Simulation summary

[r²SCAN] BiRh2Sb (No. 187): ρλ along the worst axis = 13.8 ×10⁻¹⁶ Ω m²
[r²SCAN] Zn6Co (No. 65): ρλ along the worst axis = 33.7 ×10⁻¹⁶ Ω m²